Formula  Space group  Case  Method  Result
KU2Se6  Immm  -  MS-B86bl  near-Fermi-level density of states (DOS, window half-width ≈ 0.2 eV) 1.207 states/eV per atom; degree of spin polarisation around EF 91.71 %; largest local magnetic moment (spin contribution) 1.884 μB
TiMo3W2PtAl  Pm, monoclinic  -  PBEsol  near-Fermi-level density of states (DOS, window half-width ≈ 0.2 eV) 1.017 states/eV per atom
NbNi  Pmma  +1.2% uniaxial strain along [001]  TM  near-Fermi-level density of states (DOS, window half-width ≈ 0.2 eV) 1.091 states/eV per atom; ⟨vF⟩ 2.934 10⁵ m/s
FeB-type TiB  -  [100] axis strained uniaxially by +4.5%  LDA  near-Fermi-level density of states (DOS, window half-width ≈ 0.2 eV) 0.526 states/eV per atom
Y5CoAu4  P4/mmm, tetragonal  -  HSE06  near-Fermi-level density of states (DOS, window half-width ≈ 0.2 eV) 0.526 states/eV per atom; degree of spin polarisation around EF -1.15 %; largest local magnetic moment (spin contribution) 1.782 μB
ZnTe  P6_3/mmc, hexagonal  -  LDA  near-Fermi-level density of states (DOS, window half-width ≈ 0.2 eV) 0.319 states/eV per atom; ⟨vF⟩ 5.194 10⁵ m/s
Zr2Ru3CoSi2Ge  Amm2  -  vdW-DF2  near-Fermi-level density of states (DOS, window half-width ≈ 0.2 eV) 0.606 states/eV per atom
ZrPt6Cu  P4/mmm, tetragonal  at 4 GPa  HSE06  near-Fermi-level density of states (DOS, window half-width ≈ 0.2 eV) 0.593 states/eV per atom
Cu2CoTiSe4  I-42m, tetragonal  -  LDA  near-Fermi-level density of states (DOS, window half-width ≈ 0.2 eV) 0.691 states/eV per atom; degree of spin polarisation around EF -90.18 %; largest local magnetic moment (spin contribution) 2.076 μB
YSc2InN  P4/mmm, tetragonal  -1.5% (100) biaxial strain  r2SCAN  near-Fermi-level density of states (DOS, window half-width ≈ 0.2 eV) 0.459 states/eV per atom; total energy per atom referenced to zero strain 6.632 meV/atom; mean in-plane normal stress in the tension-positive convention -3.638 GPa
Cu2HgGeSeTe3  Cm  -  WC  near-Fermi-level density of states (DOS, window half-width ≈ 0.2 eV) 0.064 states/eV per atom
BaAg2Pd  Cmcm, orthorhombic  -  r2SCAN  near-Fermi-level density of states (DOS, window half-width ≈ 0.2 eV) 0.354 states/eV per atom
SrLa3Te4  Cmmm, orthorhombic  -  HSE06  near-Fermi-level density of states (DOS, window half-width ≈ 0.2 eV) 0.451 states/eV per atom
VRuNiPt  Pmmm, orthorhombic  -  PBEsol+SOC  near-Fermi-level density of states (DOS, window half-width ≈ 0.2 eV) 0.977 states/eV per atom
Ge2C3  R3m, rhombohedral  at 2 GPa  WC  near-Fermi-level density of states (DOS, window half-width ≈ 0.2 eV) 0.141 states/eV per atom
MnNi5Pd2  I4/mmm, tetragonal  in the unit cell of MnNi5Cu2  r2SCAN  near-Fermi-level density of states (DOS, window half-width ≈ 0.2 eV) 0.787 states/eV per atom; degree of spin polarisation around EF -48.49 %; largest local magnetic moment (spin contribution) 3.441 μB
Hf3Rh2PdAl3  P-62m  -3% biaxial strain in the (0001) plane, other dimensions held  LAK  near-Fermi-level density of states (DOS, window half-width ≈ 0.2 eV) 0.385 states/eV per atom
CaAg2  Imma  +2% biaxial strain in the (001) plane, other dimensions held  mBEEF  near-Fermi-level density of states (DOS, window half-width ≈ 0.2 eV) 0.377 states/eV per atom
Co3CuInBi  P3m1, trigonal  -  vdW-DF-cx  near-Fermi-level density of states (DOS, window half-width ≈ 0.2 eV) 0.952 states/eV per atom; degree of spin polarisation around EF -0.90 %; largest local magnetic moment (spin contribution) 0.613 μB
FeTaTe3  P2_1/m, monoclinic  FM ordering  rev-vdW-DF2  near-Fermi-level density of states (DOS, window half-width ≈ 0.2 eV) 0.543 states/eV per atom; degree of spin polarisation around EF 8.84 %; largest local magnetic moment (spin contribution) 1.966 μB
β-WB  -  +1.6% [010] uniaxial strain, lateral dimensions fixed  LAK  near-Fermi-level density of states (DOS, window half-width ≈ 0.2 eV) 0.375 states/eV per atom; ⟨vF⟩ 6.914 10⁵ m/s
SnTe  I4_1md, tetragonal  -  WC  near-Fermi-level density of states (DOS, window half-width ≈ 0.2 eV) 0.429 states/eV per atom; ⟨vF⟩ 3.716 10⁵ m/s
Hf3MoCo2Ge3  Amm2, orthorhombic  -  HSE06  near-Fermi-level density of states (DOS, window half-width ≈ 0.2 eV) 0.298 states/eV per atom; GH 103.2 GPa; VRH-averaged elastic modulus E 260.6 GPa; Poisson's ratio (Hill) 0.263; isotropic aggregate VP 5.294 km s⁻¹; S-wave velocity of the polycrystalline material 3.003 km s⁻¹
Ru3CoAl4  I4/mmm, tetragonal  +1.5% (110) biaxial strain  LDA  near-Fermi-level density of states (DOS, window half-width ≈ 0.2 eV) 0.662 states/eV per atom; total energy per atom referenced to zero strain 6.535 meV/atom; mean in-plane normal stress in the tension-positive convention 5.293 GPa